DFT results

Calculations on the (001) surface of HfTa2Nb2C5 (C2/m) (10.0 Å film) with r²SCAN+SOC yield a work function Φ of 3.75 eV.
Calculations on the (11-20) surface of Pd3Au2In2Sn (R3m) (4.4 Å film) with GAM yield a work function Φ of 4.32 eV.
With PBEsol, we obtain for the (100) facet of orthorhombic Li2RuSnO6 (Pnn2) (9.8 Å film) (remark: doubtful) a work function Φ of 6.08 eV.
With PBEsol, we obtain for the (100) facet of monoclinic Hf5C4N (C2/m) (9.4 Å film) a work function Φ of 4.04 eV.
With HISS, we obtain for the (110) facet of monoclinic In2GaSb3 (C2/m) (8.6 Å film) a work function Φ of 4.58 eV.
With PBEsol, we obtain for the (010) facet of orthorhombic Pd4Cu5 (Immm) (8.0 Å film) a work function Φ of 4.76 eV.
With r²SCAN, we obtain for a neutral Sb vacancy (next to 1 Se and 5 Te) in a sheet of Sb6SeTe8 (30-atom cell) a work function Φ of 4.78 eV.
With HISS, we obtain for the (110) facet of monoclinic Zr8N3O2 (C2/m) (5.5 Å film) a work function Φ of 3.10 eV.
With LDA, we obtain for the (11-20) facet of rhombohedral Sr2PdZn (R3m) (8.8 Å film) a work function Φ of 2.13 eV.
Calculations on the (001) surface of WRu2 (I41/amd) (11.7 Å film) with WC yield a work function Φ of 4.64 eV.
With PBEsol, we obtain for the (10-10) facet of hexagonal Hf6GaBi2 (P-62m) (6.6 Å film) a work function Φ of 3.93 eV.
Calculations on the (110) facet of cubic ZrTiMoPd (F-43m) (4.5 Å film) with HSE06 yield a work function Φ of 3.97 eV.
Calculations on the (100) surface of Sr2Sc2Bi2S (I4/mmm) (4.9 Å film) with LDA yield a work function Φ of 2.13 eV.
With BLYP, we obtain for the (100) surface of PdAg3 (Pmmn) (9.3 Å film) a work function Φ of 4.27 eV.
With HSE06, we obtain for the (10-11) facet of rhombohedral PtAg (R-3m) (4.8 Å film) a work function Φ of 5.05 eV.
Calculations on the (101) facet of tetragonal Sc5Zn4Al (P4/mmm) (13.0 Å film) with TASK yield a work function Φ of 3.27 eV.
Calculations on the (110) facet of tetragonal Ti4FeZn (P4/mmm) (8.3 Å film) with MS0 (remark: doubtful) yield a work function Φ of 3.95 eV.
Calculations on a (001)-oriented film of Mg4PdBi (about 10 Å thick (on the ordered crystal's own axes), with Zn for the outermost Mg) with HSE06 yield a work function Φ of 3.86 eV.
Calculations on the (110) facet of cubic ScRhPtZn (F-43m) (6.6 Å film) with PBEsol yield a work function Φ of 4.27 eV.
With r²SCAN, we obtain for the (001) facet of monoclinic Pt2AuZn6 (C2/m) (15.7 Å film) a work function Φ of 3.96 eV.
Calculations on the (100) surface of Sr2IrO3 (Immm) (5.5 Å film) with r²SCAN (remark: doubtful) yield a work function Φ of 3.33 eV.
With PBEsol, we obtain for the (101) facet of tetragonal WMo4Si3 (I4/mcm) (10.9 Å film) a work function Φ of 4.57 eV.
With PBEsol, we obtain for the (001) surface of CoNiSi2 (P21) (13.3 Å film) a work function Φ of 4.83 eV.
Calculations on the (101) surface of Hf3Ru2Ir (P4/mmm) (9.2 Å film) with PBEsol yield a work function Φ of 3.65 eV.
Calculations on the (10-11) surface of Cu2SnP2 (P-3m1) (5.9 Å film) with HISS yield a work function Φ of 5.06 eV.
With PBEsol, we obtain for the (11-20) facet of trigonal Co2AgAl (P3m1) (5.4 Å film) a work function Φ of 4.34 eV.
With r²SCAN+D3(BJ)+SOC, we obtain for the (100) facet of tetragonal BaCaSb (P4/nmm) (12.3 Å film) a work function Φ of 2.67 eV.
With r²SCAN, we obtain for the (11-20) surface of NiTe (R3m) (5.2 Å film) a work function Φ of 4.65 eV.
Calculations on the (100) facet of monoclinic MgAg8In2 (C2/m) (21.5 Å film) with vdW-DF-C09 yield a work function Φ of 4.07 eV.
Calculations on the (010) facet of monoclinic PdAu2Sn4 (C2/m) (4.2 Å film) with PBEsol yield a work function Φ of 4.57 eV.
With HSE12s, we obtain for the (110) facet of cubic TiNbVIr (F-43m) (10.9 Å film) a work function Φ of 4.52 eV.
With TASK, we obtain for the (0001) surface of Mg4IrCu2 (R-3m) (14.1 Å film) a work function Φ of 2.93 eV.